ωB97X-D3(BJ) gives the transition state of the gas-phase protolysis Ta(NH2)Br4 + NH3 → Ta(NH2)2Br3 + HBr (singlet path, step 2 of 2) a Ta–Br distance (bond broken in the reaction) of 4.16 Å, a MBO of the Ta–Br bond that breaks in the reaction of 0.06, a H–N distance (bond broken in the reaction) of 1.41 Å, a MBO of the H–N bond that breaks in the reaction of 0.31, a tantalum–nitrogen distance for the bond that the reaction forms of 2.08 Å and a bond order (Mayer) of the Ta–N bond formed on going from reactants to products of 0.88.